DFT results

BaAl2ZrO6 in No. 155 by GGA-PBEsol → harmonic average of the effective mass of holes over crystal directions 1.028 m_0
RuCoNiGe6 in P3m1 by MACE-MPA-0 (machine-learned potential) → atomic volume 16.1 Å3/atom
4H-silicon carbide in No. 186, external pressure of 10 GPa by r²SCAN → theoretical electronic band gap 2.63 eV [experiment: SiC (4H, P63mc) at ambient pressure: band gap = 3.3 eV (approximate)]
bismuth tellurochloride in No. 186, under biaxial strain of +2% in the (0001) plane by revPBE+D3(BJ) → energy difference ΔE with respect to the unstrained lattice 4.130 meV per atom, ⟨σ∥⟩ (tension positive) 1.021 GPa
hafnium titanate in No. 47 by PET-OMAD-S (machine-learned potential) → atomic volume 11.4 Å3/atom
In2Ga5P2Sb5 in No. 8 by GGA-PBEsol → cell length a 18.47 angstrom, unit-cell edge length b 4.264 angstrom, unit-cell parameter c 10.47 angstrom, theoretical density 5.405 g/cm³, mean nearest-neighbour (NN) spacing 2.535 angstrom, lattice parameter β (conventional cell) 111.5 deg
ZrTiSe4 in No. 11 by HSE → theoretical electronic band gap 0.91 eV
ThCr2Si2-type BaCo2As2 in No. 139 by PET-OMat-S (machine-learned potential) → atomic volume 20.0 Å3/atom
TlAlSb2 in P-4m2 by GGA-PBE → Voigt–Reuss–Hill shear modulus 19.40 GPa, Young's modulus E in the Hill approximation 49.72 GPa, C11 67.40 GPa, C12 19.11 GPa, C13 28.37 GPa, C33 55.04 GPa
S in Pm-3m by r²SCAN (remark: doubtful) → mean Fermi speed 15.29 10⁵ m/s, Voigt–Reuss–Hill shear modulus 17.21 GPa, Young's modulus E in the Hill approximation 48.60 GPa, C11 125.0 GPa, C12 75.04 GPa, Hill-averaged Poisson ratio 0.412 [experiment: S (Fddd): Young's modulus = 19.4 GPa; S (amorphous, glassy): Poisson's ratio = 0.379 (273 K); S (orthorhombic, Fddd): shear modulus = 5.3 GPa (single crystal, 298 K, isotropic average)]
antimony selenide, two-dimensional (2D) nanosheet by GGA-PBE → average in-plane Young's modulus Y2D 66.03 N/m
KAu3S2 in C2/m, -2.25% biaxial strain in the (001) plane by GGA-PBE → atomic volume 27.2 Å3/atom
Hf2TiSnS8 in No. 8 by PBE+D3(BJ) → cell length a 13.09 angstrom, unit-cell edge length b 3.562 angstrom, unit-cell parameter c 12.42 angstrom, theoretical density 5.113 g/cm³, mean nearest-neighbour (NN) spacing 2.490 angstrom, lattice parameter β (conventional cell) 119.0 deg
SnSi3O8 in No. 65, +2.25% shear deformation between [010] and [001] by LDA → theoretical electronic band gap 3.44 eV
ScHfFe4 in F-43m, +3% biaxial strain in the (110) plane by GGA-PBE → net spin moment 1.03 μ_B/atom
CoNiGeSi in No. 25, under biaxial strain of -3% in the (100) plane by LAK → mean Fermi speed 3.231 10⁵ m/s